gas-phase ion-pair formation e⁻ + GaMe2(iPr) → GaMe2⁺ + iPr⁻ + e⁻; r2SCAN-D4//ωB97X-D3(BJ) (remark: not checked against measurements); thermochemical threshold energy at 0 K 8.96 eV
the gas-phase dissociative electron attachment e⁻ + SnClI3 → SnClI2 + I⁻; PBE0-D3(BJ)//ωB97X-D3(BJ) (remark: not checked against measurements); thermochemical threshold energy at 0 K -0.67 eV
gas-phase negative-ion formation process SnBr + e⁻ → Br + Sn⁻; r2SCAN-D4//ωB97X-D3(BJ) (remark: not checked against measurements); thermochemical threshold energy at 0 K 2.12 eV
gas-phase dissociative ionization e⁻ + RhCp(C2H4)(CO) → RhCp(CO)⁺ + C2H4 + 2 e⁻; PBE0-D3(BJ)//ωB97X-D3(BJ) (remark: not checked against measurements); thermochemical threshold energy at 0 K 8.83 eV
gas-phase ion-pair dissociation e⁻ + MoO2ClI → MoO2Cl⁺ + I⁻ + e⁻; B2GP-PLYP-D3(BJ)//ωB97X-D3(BJ) (remark: not checked against measurements); thermochemical threshold energy at 0 K 9.30 eV
reaction PFCl2(g) + e⁻ → PCl2⁻(g) + F(g); r2SCAN-D4//ωB97X-D3(BJ) (remark: not checked against measurements); thermochemical threshold energy at 0 K 3.49 eV
the gas-phase dissociative electron attachment e⁻ + CF2Cl → CFCl⁻ + F; r2SCAN-D4//ωB97X-D3(BJ) (remark: not checked against measurements); thermochemical threshold energy at 0 K 3.00 eV
gas-phase ion-pair formation e⁻ + GaMe2(NEt2) → GaMe(NEt2)⁺ + CH3⁻ + e⁻; r2SCAN-D4//ωB97X-D3(BJ) (remark: not checked against measurements); thermochemical threshold energy at 0 K 8.85 eV
gas-phase ion-pair formation e⁻ + Ge(iPr)Cl3 → Ge(iPr)Cl2⁺ + Cl⁻ + e⁻; r2SCAN-D4//ωB97X-D3(BJ) (remark: not checked against measurements); thermochemical threshold energy at 0 K 7.86 eV
gas-phase dissociative electron attachment e⁻ + GaMe2(vinyl) → GaMe(vinyl) + CH3⁻; CCSD(T)//ωB97X-D3(BJ) (remark: not checked against measurements); thermochemical threshold energy at 0 K 3.25 eV
gas-phase ion-pair formation e⁻ + InH(OMe) → In(OMe)⁺ + H⁻ + e⁻; r2SCAN-D4//ωB97X-D3(BJ) (remark: not checked against measurements); thermochemical threshold energy at 0 K 8.57 eV
electron-impact cracking of CuO2 gas to CuO⁺ + O + 2e⁻; CCSD(T)//ωB97X-D3(BJ) (remark: not checked against measurements; a ground state's spin is unsure); thermochemical threshold energy at 0 K 11.81 eV
gas-phase EI fragmentation pathway Bi(OH)3 + e⁻ → [Bi(OH)2]⁺ + OH + 2e⁻; CCSD(T)//ωB97X-D3(BJ) (remark: not checked against measurements); thermochemical threshold energy at 0 K 10.88 eV
gas-phase ion-pair formation e⁻ + GaMeEt → GaMe⁺ + C2H5⁻ + e⁻; ωB97M-V//ωB97X-D3(BJ) (remark: not checked against measurements); thermochemical threshold energy at 0 K 9.21 eV
the gas-phase dissociative electron attachment e⁻ + SnH2(OMe2) → SnH(OMe2) + H⁻; B2GP-PLYP-D3(BJ)//ωB97X-D3(BJ) (remark: not checked against measurements); thermochemical threshold energy at 0 K 2.15 eV
dissociative electron attachment to gas-phase Co(CO)(NO)(OH2) producing Co(CO)(OH2)⁻ and NO; PBE0-D3(BJ)//ωB97X-D3(BJ) (remark: not checked against measurements; a ground state's spin is unsure); thermochemical threshold energy at 0 K 1.41 eV